DFT results

* Ga2SiTe in I-42d: r²SCAN+rVV10 average volume per atom 25.5 Å3/atom